O vacancy with 2 N in place of 2 O beside it near the interface of monoclinic HfO2(001) on amorphous SiO2, 0.7 Å inside the m-HfO2 layer, measured from interface 1 by TASK (remark: one site in one model; a metastable level in HSE06; the same calculation in HSE06 missed its lab check) => transition level above valence band of monoclinic HfO2 (+1/0) 1.42 eV